First-principles data

- amorphous indium-gallium oxide (3:1 In:Ga), Ga atom (neighbours O at 1.82, 1.83 and 1.85 Å; H at 1.63 Å; nearest metal Ga at 3.23 Å; 1.63 Å from the defect) at an O vacancy holding one H (charge +1; as H on metal; the missing O was bonded to 3 In and 1 Ga; nearest metals Ga at 1.7 Å, In at 2.2 Å, In at 2.5 Å, Ga at 3.3 Å and In at 3.4 Å): HSE06 on r2SCAN geometries (remark: such values missed their lab check; a learned potential made the glass) ⁷¹Ga quadrupole coupling constant (C_Q) -8.2 MHz, asymmetry parameter of the nuclear quadrupole interaction 0.48
- Cl-covered Si0.5Ge0.5(100) surface (2×1, 1 Cl on each dimer atom), etch step (*Ge)SiCl3 → *GeCl + SiCl2(g) (SiCl2 leaving; once the site has reacted with 2 HCl), at the Si that starts bonded to Cl at 2.03, Cl at 2.03, Cl at 2.04 and Ge at 2.43 Å, whose 2.03 Å bond breaks, whose 2.43 Å bond breaks, 1.22 nm² cell: HSE06-D3(BJ)//r2SCAN+rVV10 (remark: includes the strain of a crowded layer; its k-points omit Γ, so the gap may be too wide; may include the relief of strain in an etched pit; one random arrangement of the alloy) calculated E_g (thin slab with surface states, after the step, any gaseous product desorbed) 2.06 eV, top of the slab's occupied states relative to vacuum at the end of the step, with any evolved gas removed -6.69 eV, vacuum-referenced energy of the slab's lowest unoccupied state after reaction and desorption of any volatile product -4.63 eV
- the second transition state in the aqueous cleavage of the Si-H bond of Si(GeH3)F2-H (a cluster model of SiGe) by water, 3 further explicit waters, in pure water, associative path; at this point: Si-H breaks and H transfer: B3LYP-D4/C-PCM interatomic distance r(Si-H) for the bond to the departing group 1.724 Å, imaginary frequency (absolute value) 976 cm-1
- NO* + * → N* + O* on Al/Sc-terminated Al3Sc(111), with * a surface site: harmonic transition-state theory on optB88-vdW//rev-vdW-DF2 (remark: the same calculation in rev-vdW-DF2 missed its lab check on barriers) log10 k_fwd (s⁻¹) at 200 °C 11.8, log10 k_fwd (s⁻¹) at 300 °C 12.1, log10 k_fwd (s⁻¹) at 400 °C 12.3, log₁₀(k_−1/s⁻¹), reverse step, per site with θ = 1 for each reacting adsorbate, T = 300 °C -20.2
- Cl-terminated Si(100)-(2×1) (one Cl per dimer atom), one impact of a neutral 15 eV Ar atom, incident along the normal, aimed at a point 0.1 Å from the highest atom, which is Cl, on a line that passes 0.10 Å from Cl 1.9 Å above the top and 0.67 Å from Si at the top, slab at 0 K, depths below the host's highest atom, negative above it: r2SCAN molecular dynamics (remark: one trajectory, not a mean) potential energy change at 1.3 fs -0.01 eV, potential energy change at 8.9 fs 0.06 eV, potential energy change at 16.6 fs 0.98 eV, potential energy change at 25.1 fs 6.00 eV, potential energy change at 29.6 fs 8.42 eV, potential energy change at 62.1 fs 4.87 eV
- Sn(NMe2)4 adsorbed on bare InP(110), coverage 0.68 per nm², reacted: split into SnC6H18N3 (on In) and C2H6N (on P), 1 Sn-N bond opened: HSE06-D3//r2SCAN+rVV10 (remark: the same calculation in r2SCAN+rVV10 missed its lab check; other products may be lower) adsorption energy of the reacted state relative to the gas-phase molecule (negative if exothermic) -2.70 eV
- gaseous MoS, name: molybdenum monosulfide: ωB97X-D3(BJ) ZPVE 0.032 eV, ω_e 522 cm-1
- rearranged form of amorphous Al2O3 with F, after replacing 3.6 O per nm² by 2 F each, reaction O(surface) + 2 HF(g) → 2 F(surface) + H2O(g), 1.11 nm² cell: rev-vdW-DF2//r2SCAN+rVV10 (remark: not checked against measurements; a rebuilt layer, which a real surface needn't reach; one patch of a glass that a learned potential made) cumulative average reaction energy up to this coverage, starting from zero -1.40 eV, average ΔE of reaction over the coverage range from 2.7 per nm² to the present coverage -1.18 eV
- Nb2O5 with an amorphous structure, one He atom, at one cell's lowest site, centred 2.77 Å from the nearest atom of the undisturbed glass, closest contact He to O 2.80 Å: rev-vdW-DF2 on r2SCAN+rVV10 geometries (remark: not checked against measurements; a learned potential made the glass) gas insertion energy E_ins (w.r.t. the free gas, negative for binding) -0.03 eV
- CH2NH2* → CH2NH* + H* on the Al-terminated RuAl(100) surface: RPBE//rev-vdW-DF2 E_a from the adsorbed reactant 1.13 eV
- Ru_4/ML-WSe2 (ML = monolayer), lowest form found, unreacted with the surface: rev-vdW-DF2 (remark: the same calculation in r2SCAN+rVV10 missed its lab check) −E_form per atom of the adsorbed cluster, relative to isolated adatoms (positive = stable) 1.44 eV, single-atom removal energy, referenced to an isolated adatom on the surface 2.57 eV, energy per atom relative to the bulk metal 3.20 eV, mean adsorption energy per atom relative to free atoms (positive = exothermic) 3.96 eV
- α-cristobalite SiO2(101) surface with 4.9 single silanol groups per nm², In atom (bonded to 3 C, and to O of the surface) of intact adsorbed InEt3, coverage 0.61 per nm²: r2SCAN ΔSCF on r2SCAN+rVV10 geometries (remark: its lab check passed, but had no case like this; its calibration, in a metal, may not carry over) E_B(In 3d5/2) (adsorbate-free surface E_vac = 0, calibrated to one experimental line) 449.09 eV
- tetragonal Hf0.5Zr0.5O2 in P42/nmc with Al at 12.5% and Ce at 6.25% of the cation sites and O vacancies at 3.12% of the O sites for charge neutrality, stress-free, one quasi-random Hf13Zr13Al4Ce2O62 cell: DFT-LDA (remark: not checked against measurements; the tetragonal cell is distorted, and is tetragonal only on average) shortest axis of the pseudocubic unit cell 5.021 Å, intermediate pseudocubic lattice constant 5.028 Å, pseudocubic long-axis length 5.129 Å
- SrNi2P4 (#70), r2SCAN structure, axes a < b < c: DFT (PBEsol) ⟨v_F⟩ 4.14 ×10⁵ m/s
- thermal ALD of Ru on Ru(10-15) from Ru(PhEt)(chd), then H2, doses: 10 Pa for 2 s then 100 Pa for 10 s, with 5 s purges, PhEt: ethylbenzene, chd: 1,3-cyclohexadiene: a mean-field microkinetic model on rev-vdW-DF2 (worse than guessing on published processes) (remark: this model missed its lab check; every site acts as a step edge in the model; the precursor already loosens a ligand as it lands; the model has no sink for the precursor's carbon, so any that stays limits growth; by-products leave only because the model's crowding weakens their binding; self-limited growth, with solid C favoured; growth that counts as self-limited may still rise with the dose) net Ru gain per ALD cycle at a substrate temperature of 200 °C 7.6 atoms/nm²
- gas-phase reaction GeMe(NMe2)3 → GeMe(NMe2)2 + NMe2: a collision-limit estimate on CCSD(T)//PBE0-D3(BJ) (remark: not checked against measurements) log₁₀ of the upper-bound high-pressure-limit rate coefficient in s⁻¹ at 200 °C -14.7, log₁₀ of the upper-bound high-pressure-limit rate coefficient in s⁻¹ at 300 °C -8.5, log₁₀ of the upper-bound high-pressure-limit rate coefficient in s⁻¹ at 400 °C -4.2
- amorphous indium-zinc oxide (1:5 In:Zn), Zn atom (bonded to 4 O; 3.50 Å from the defect) at an O vacancy holding one H (charge +1; as H on metal; the missing O was bonded to 1 In and 3 Zn; nearest metals Zn at 1.9 Å, Zn at 2.0 Å, In at 2.4 Å, Zn at 2.8 Å and Zn at 3.1 Å): DFT (r2SCAN) (remark: not checked against measurements; a learned potential made the glass; without the cell's charged background, about 0.2 eV higher per unit of positive charge; with the core hole its sign may differ) Zn 1s binding energy shift in the initial-state approximation, relative to the Zn mean in the pristine film -0.15 eV, Zn 1s binding energy shift without final-state effects, relative to the same atom in the absence of the defect 0.13 eV
- amorphous C96H54 (a-C:H, [H] = 36 at.%), one He atom: rev-vdW-DF2 on r2SCAN+rVV10 geometries (remark: not checked against measurements; the glass is a bond-switching model) energy barrier for permeation from the gas phase to the highest saddle point on the most favourable path through the glass, median across 5 simulation cells 0.51 eV, 5-cell median of the bottleneck energy on the easiest diffusion path through the glass, relative to the most stable site 0.55 eV
- orthorhombic Pca2_1 HfO2:Zr with Zr on 75% of cation sites and the dopants put into adjacent cation planes in turn, the planes normal to the polar phase's c axis, stress-free, Zr24Hf8O64 cell: r2SCAN+rVV10 (remark: not checked against measurements) Hill bulk modulus, B_H 217 GPa, G_H 113 GPa
- gas-phase reaction Zn(acac)2(OH2) → Zn(acac)2 + H2O, acac: acetylacetonato: ωB97M-V//PBE0-D3(BJ) (remark: not checked against measurements; a ligand is only loosely held) bond dissociation enthalpy, ΔH_298 22.2 kJ/mol, Gibbs free energy of reaction at 298 K and 1 bar -14 kJ/mol, Gibbs free energy of reaction at 500 K and 1 bar -40 kJ/mol, Gibbs free energy of reaction at 700 K and 1 bar -65 kJ/mol
- amorphous indium-gallium oxide (1:1 In:Ga), Ga atom (bonded to 5 O; 3.06 Å from the defect) at an O vacancy holding one H (charge +1; as H on metal; the missing O was bonded to 3 In and 1 Ga; nearest metals Ga at 1.9 Å, In at 2.2 Å, In at 2.5 Å, In at 2.8 Å and In at 3.2 Å): DFT (r2SCAN) (remark: such values missed their lab check; a learned potential made the glass) ⁷¹Ga quadrupole coupling constant (C_Q) 16.8 MHz, asymmetry parameter of the nuclear quadrupole interaction 0.80
- rutile TiO2/SiO2 (101) superlattice, 1 and 3 cation planes in turn, stress-free, space group P21, the ideal rutile cell's axes, single domain at 0 K and fixed strain: DFT-LDA (remark: the same calculation in r2SCAN+rVV10 missed its lab check; functionals disagree on how polar it is; the cell is polar, so this may be a frozen ferroelectric's response; undoped rutile TiO2 comes out much too soft) isotropic average of the static dielectric tensor 31.8, cross-plane static dielectric constant κ 15.8, static dielectric constant along a 36.7, b-axis static k value 41.8, c-axis static κ 16.8
- hydroxylated m-HfO2(-111) slab with 2.3 singly coordinated and 2.3 bridge-bonded OH groups per nm² of surface, O atom (in C2F3O2; bonded to C, and to Hf of the surface; one of 2 alike) of the adsorbed product of the step OH* + CF3COOH → O2CCF3* + H2O, coverage 0.76 per nm²: r2SCAN ΔSCF on r2SCAN+rVV10 geometries (remark: its lab check passed, but had no case like this; the product may have lower forms) E_B(O 1s) (adsorbate-free surface E_vac = 0, calibrated to one experimental line) 537.64 eV, ΔBE(O 1s) vs. the substrate peak 2.44 eV, O 1s XPS shift due to initial-state effects, measured from the substrate's own peak 1.33 eV, final-state contribution to the O 1s core-level shift relative to the substrate peak 1.11 eV
- bare W(110) surface, reaction thiophene → C4H4S* (with its ring open), 1.13 nm² cell, gas at 10 Pa: transition-state theory on rev-vdW-DF2//r2SCAN+rVV10 (remark: this method missed its lab check on sticking probabilities; the saddle may be that of another motion) log10 of the net rate per site in s⁻¹ at 150 °C, ignoring competing reactions 4.4, log10 of the net rate per site in s⁻¹ at 250 °C, ignoring competing reactions 4.4, log10 of the net rate per site in s⁻¹ at 350 °C, ignoring competing reactions 4.4, log10 of the net rate per site in s⁻¹ at 450 °C, ignoring competing reactions 4.3
- glassy InGaZnO4, O atom (bonded to 2 Ga and 1 Zn; 2.49 Å from the defect) at an O vacancy holding two H (charge 0; as two H on metals; the missing O was bonded to 2 Ga and 1 Zn; nearest metals Ga at 1.9 Å, Zn at 2.1 Å, Ga at 2.5 Å, Ga at 3.1 Å and Zn at 3.4 Å): HSE06 on r2SCAN geometries (remark: such values missed their lab check; a learned potential made the glass) electric quadrupole coupling constant C_Q of the O-17 nucleus 5.32 MHz
- gaseous NF3, name: nitrogen trifluoride: ωB97M-V//ωB97X-D3(BJ) proportion of F 2p character in the vertically ionised molecular orbital 51 %, proportion of N 2p character in the vertically ionised molecular orbital 30 %, proportion of N 2s character in the vertically ionised molecular orbital 16 %, hole-orbital RMS radius (vertical ionisation) 1.2 Å
- In-Ga-Zn oxide (amorphous, 1:3:2 metal atomic ratio), O atom (bonded to 1 In and 2 Ga at 1.81 to 2.18 Å), defect-free, quenched sample 4: LAK on r2SCAN geometries (remark: such values missed their lab check; a learned potential made the glass) electric quadrupole coupling constant C_Q of the O-17 nucleus 5.07 MHz
- zinc blende GaAs (#216), bismuth substituting for arsenic, with the pure elements as reservoirs: rev-vdW-DF2 with HSE06 band edges (remark: not checked against measurements) formation energy with the Fermi level at midgap 1.37 eV, favored charge state for the Fermi level at the gap center 0.00 e
- amorphous gallium-zinc oxide (1:1 Ga:Zn), Ga atom (neighbours O at 1.83, 1.83 and 1.86 Å; nearest metal Ga at 2.83 Å; 4.89 Å from the defect) with the most spin in its sphere at an O vacancy holding one H (charge 0; as H on metal; the missing O was bonded to 2 Ga and 1 Zn; nearest metals Zn at 1.9 Å, Ga at 1.9 Å, Ga at 2.3 Å, Zn at 3.3 Å and Ga at 3.3 Å): HSE06 on r2SCAN geometries (remark: not checked against measurements; a learned potential made the glass; this method's Ga and In couplings were 30 to 70% too small in two measured radicals; the isotropic part lacks core polarization; this form is never the stable one in HSE06) ⁶⁹Ga Fermi-contact hyperfine constant 1026 MHz, ⁶⁹Ga hyperfine tensor principal component with the smallest absolute value 959 MHz, intermediate-magnitude ⁶⁹Ga A-tensor principal component 962 MHz, principal ⁶⁹Ga hyperfine coupling constant of largest magnitude 1158 MHz
- reaction Rh(MeCp)(chd)* → Rh(chd)* + (MeCp)* on Rh(211), chd: 1,3-cyclohexadiene: RPBE//rev-vdW-DF2 (remark: no saddle, as the path falls straight to the products) proposed-path barrier height above the adsorbed initial state 0.03 eV, highest energy on the proposed pathway, relative to the vapour-phase reactant -0.04 eV
- the reaction SiH3OC(CH3)(CHC(CH3)(O))* → acac* + SiH3* on Co/Si-terminated CoSi2(110), acac: acetylacetonate: optB88-vdW//rev-vdW-DF2 (remark: the same calculation in rev-vdW-DF2 missed its lab check; it probably has a faster way to split) E_a,app (from the gas-phase reactant) -0.98 eV
- gas-phase reaction GaH3(CO) → GaH3 + CO: a collision-limit estimate on CCSD(T)//PBE0-D3(BJ) (remark: not checked against measurements; at the collision or kT/h limit) log₁₀ of the upper-bound high-pressure-limit rate coefficient in s⁻¹ at 300 °C 13.1, log₁₀ of the upper-bound high-pressure-limit rate coefficient in s⁻¹ at 400 °C 13.1